According to HSE06, an O vacancy with added N near the interface of amorphous SiO2 on amorphous InGaZnO4 (0.8 Å into the amorphous InGaZnO4 from interface 1) (remark: one site in one model; shallow levels aren't counted; the passivant doesn't stay bonded at the defect; includes a wider rearrangement of the stack; its depth differs with its charge) has a lowest-formation-energy charge state with the Fermi level at the valence band edge of amorphous InGaZnO4 of 4 e and an equilibrium charge state at E_F = E_C in a-InGaZnO4 of -1 e.
At the HSE06 level, oxygen vacancy with incorporated sulfur near the interface between amorphous Al2O3 and the amorphous InGaZnO4 beneath it (2.4 angstroms inside the InGaZnO4 (amorphous) from interface 1) (remark: one site in one model; shallow levels aren't counted; includes a wider rearrangement of the stack) shows a lowest-formation-energy charge state with the Fermi level at the valence band edge of amorphous InGaZnO4 of 4 e and an equilibrium charge state at E_F = E_C in a-InGaZnO4 of 0.00 e.